Calculated properties

CoSi2 [Fm-3m], dissolved Nb, rich limits set by the pure elements or spontaneous vacancies, ignoring other compounds; PBEsol on r2SCAN geometries (remark: not checked against measurements); activation energy for interstitial diffusion at equilibrium under Co-rich conditions, referenced to the most stable site 2.87 eV; activation energy for interstitial diffusion at equilibrium under Si-rich conditions, referenced to the most stable site 2.59 eV